{"formula": "LaMnGa", "sg": "P4/nmm", "xc": "PBEsol", "net magnetic moment [μB/atom]": 0.8}
{"formula": "NbS2H", "case": "freestanding sheet, 180°-twisted bilayer, S-on-Nb stacking", "xc": "HSE06+D3", "electron affinity [eV]": 4.1}
{"formula": "hexagonal BaZrAs2", "sg": "P63/mmc, #194", "xc": "rSCAN", "calculated band gap [eV]": 0.0}
{"formula": "rhombohedral ordered SnS0.25Se0.25Te0.5", "sg": "R-3m, #166", "xc": "PET-MAD-S 1.6 (machine-learned potential)", "shear modulus (Hill average) [GPa]": 23.88, "Young's modulus (Hill average) [GPa]": 60.57, "elastic constant C11 [GPa]": 74.28, "elastic constant C12 [GPa]": 25.69, "elastic constant C13 [GPa]": 32.30, "elastic constant C33 [GPa]": 63.44}
{"formula": "monoclinic AgCdInS3", "sg": "Cm, #8", "xc": "HSE06", "mean distance from Ag to its 4 nearest neighbours [Å]": 2.574}
{"formula": "monoclinic Ca2AgO3", "sg": "C2/m, #12", "xc": "r2SCAN", "lattice constant a [Å]": 10.38, "lattice constant b [Å]": 4.647, "lattice constant c [Å]": 3.449, "density [g/cm³]": 4.818, "mean distance to the nearest neighbour [Å]": 2.227, "β of the conventional cell [°]": 102.2}
{"formula": "orthorhombic ordered ZrTe0.5Se0.5", "sg": "Pmc21, #26", "xc": "r2SCAN", "lattice constant a [Å]": 3.694, "lattice constant b [Å]": 6.852, "lattice constant c [Å]": 7.241, "density [g/cm³]": 7.049, "mean distance to the nearest neighbour [Å]": 2.784, "mean distance from Zr to its 8 nearest neighbours [Å]": 2.970}
{"formula": "MnFeNi4GaSi", "sg": "P4mm", "case": "2 + 2 superlattice", "xc": "r2SCAN", "remark": "doubtful: it relaxed to a cell whose proportions differ from the given one's by over 8%", "net magnetic moment [μB/atom]": 1.1}